Q: What does transition-state theory on rev-vdW-DF2//r2SCAN+rVV10 give for the reaction MoOCl4 → MoOCl3* + Cl* on bare Ta(110) (1.23 nm² cell, gas at 10 Pa) (remark: this method missed its lab check on sticking probabilities; a lower, reacted state exists; an upper limit; no saddle was found)?
A: The log10 of the reaction probability per collision (250 °C) is 0.0.

Q: What does transition-state theory with Eckart tunneling on ωB97M-V//ωB97X-D3(BJ) give for the gas-phase reaction ZrF₄ + CH₃OH → Zr(CH₃O)F₃ + HF (remark: this method missed its lab check on rates; overstated, as the saddle lies below the reactants)?
A: The log10 of the reaction probability per collision (100 °C, high-pressure limit) is -4.4, the log10 of the reaction probability per collision (200 °C, high-pressure limit) is -4.2, the log10 of the reaction probability per collision (300 °C, high-pressure limit) is -4.3 and the log10 of the reaction probability per collision (400 °C, high-pressure limit) is -4.3.

Task: estimate the transition-state theory on optB88-vdW//r2SCAN+rVV10 result for the reaction RuO4 → RuO3* + O* at a full inhibitor layer of acetylacetone (enol) (bound by Hacac → C5H7O2* + ½ H2; 2.5 per nm²), less one molecule per cell, on Ru(0001) (clean surface) (1.57 nm² cell, gas at 10 Pa) (remark: not checked against measurements; with estimated vibrations).
Answer: log10 of the reaction probability per collision (250 °C) 0.0

Task: estimate the transition-state theory on optB88-vdW//r2SCAN+rVV10 result for the reaction MoCl5 → MoCl4* + Cl* at a full inhibitor layer of 1-hexene (bound by BuCHCH2 → C6H11* + ½ H2; 0.7 per nm²) on Mo(110) (clean surface) (1.54 nm² cell, gas at 10 Pa) (remark: not checked against measurements; an upper limit; with estimated vibrations).
Answer: log10 of the reaction probability per collision (400 °C) 0.0